CaMnAsBi (I-4m2), on the lattice of BaMnAsBi
functional: r2SCAN
remark: doubtful
density of states within about 0.2 eV of the Fermi level: 0.260 states/eV per atom

ZrHf₂SiO₈ (Pmm2)
functional: PBE
volume: 10.9 Å³ per atom

ordered Al₀.₂₅Ga₀.₇₅BNP (P-6m2), +3% biaxial strain in the (0001) plane
functional: optB88-vdW
remark: doubtful: the gap is so narrow that the bands may be inverted
hole mass (harmonic mean over directions): 1.169 m_e

BeZn4Te5 (I-4m2)
functional: PBE
formation energy: -0.42 eV per atom

Cu₂Ni (I4/mmm)
functional: PBEsol
lattice constant a: 2.495 Å
lattice constant c: 10.56 Å
density: 9.383 g/cm³
mean distance to the nearest neighbour: 2.476 Å

In₆ZrBa (P4/mmm)
functional: revPBE
density of states within about 0.2 eV of the Fermi level: 0.484 states/eV per atom

CrIn₂NaF₆ (Fm-3m)
functional: PBE+U
formation energy: -2.61 eV per atom

cubic perovskite ZrBaO₃, +0.75% uniaxial strain along [001]
functional: mBJ
computed band gap: 4.10 eV
measured: unstrained ZrBaO3 (cubic perovskite, Pm-3m): band gap 5.3 eV

cubic diamond (C)
functional: r2SCAN0
computed band gap: 6.13 eV
measured: band gap 5.5 eV (diamond, 300 K)

ordered Mn₃Al₀.₅In₀.₅ (Pm-3)
functional: SevenNet-l3i5 (machine-learned potential)
lowest optical phonon at the zone centre (negative if imaginary): 104.9 cm⁻¹

Ge₂MoCrTe₆, two-dimensional crystal, +0.5% uniaxial strain in its plane, at right angles to a shortest lattice vector
functional: PW91
magnetic moment: 0.60 μB per atom

Pb₂Cd₂CuAu (F222), -3% uniaxial strain along [001]
functional: PET-OMAD-S (machine-learned potential)
energy relative to the unstrained cell: 2.585 meV/atom
uniaxial stress, positive in tension: -1.308 GPa

SnNbBa₂O₆ (Fm-3m), at 6 GPa
functional: PBEsol
volume: 13.4 Å³ per atom

ordered ZnTe₀.₅S₀.₂₅Se₀.₂₅ (C2), C2 order
functional: AM05
formation energy: -0.52 eV per atom

Nb₂Ta₂HfC₅ (P1), P1 order
functional: PET-OMAD-S (machine-learned potential)
volume: 11.2 Å³ per atom

TaNb3C4 (Imm2)
functional: MACE-MPA-0 (machine-learned potential)
formation energy: -0.21 eV per atom

pyrite-type SnO₂ (Pa-3), +2% biaxial strain in the (111) plane, other dimensions held
functional: PBE
mean distance to the nearest neighbour: 2.130 Å
shortest distance from O to its first shell of neighbours: 2.123 Å
longest distance from O to its first shell of neighbours: 2.155 Å

HgZnCd₄Te₆ (Pm), +2.25% uniaxial strain along [010], other dimensions held
functional: HSE06@PBE
computed smallest direct gap: 1.020 eV

NbFeO₄ (Cmmm), spins alternating (001) planes
functional: LAK
largest spin moment on one atom: 4.141 μB

Zr₃HfCN₃ (R3m), -1.2% biaxial strain in the (0001) plane
functional: PBE
density of states within about 0.2 eV of the Fermi level: 0.288 states/eV per atom
energy relative to the unstrained cell: 5.447 meV/atom
mean in-plane stress, positive in tension: -5.901 GPa

Mn11Fe12C6 (Fm-3m)
functional: PBE
formation energy: 0.01 eV per atom

alpha-Al₂O₃ (R-3c), at 5 GPa
functional: PBEsol
lowest optical phonon at the zone centre (negative if imaginary): 310.7 cm⁻¹
mean electronic relative permittivity: 3.243
measured: Al2O3 (R-3c) at ambient pressure: electronic permittivity 3.1 (single crystal, 300 K)

ZrTiSe2Te2, sheet
functional: WC
remark: doubtful
work function: 4.92 eV

BN (P6₃/mmc), +0.5% biaxial strain in the (0001) plane
functional: rVV10
remark: doubtful
lattice constant c: 6.696 Å
measured: unstrained BN (hexagonal, P63/mmc): a = 2.5, c = 6.65 Å